DFT results

clean Co(0001) compared with amorphous HfO2 with an OH density of 6.7 nm⁻², initial uptake of tetrakis(dimethylamido)hafnium after the inhibitor bis(dimethylamino)dimethylsilane (100 Pa; a full layer wherever it stays), partial pressure of the precursor: 10 Pa by transition-state theory on r2SCAN+rVV10 (no better than guessing on published processes) (remark: this method missed its lab check on sticking probabilities; first steps on ideal surfaces, not a film's selectivity; one patch of a glass that a learned potential made; the limits are for a further step that takes 1 s or no time; this approach missed its lab check on selectivity; uptake on Co(0001) may be too high; uptake on HfO2 is rough) -> lower limit of log10 of the uptake rate on Co(0001) over that on HfO2 (150 °C) 10.1, lower limit of log10 of the uptake rate on Co(0001) over that on HfO2 (250 °C) 9.4, lower limit of log10 of the uptake rate on Co(0001) over that on HfO2 (350 °C) 6.2, upper limit of log10 of the uptake rate on Co(0001) over that on HfO2 (150 °C) 15.3, upper limit of log10 of the uptake rate on Co(0001) over that on HfO2 (250 °C) 13.7, upper limit of log10 of the uptake rate on Co(0001) over that on HfO2 (350 °C) 14.1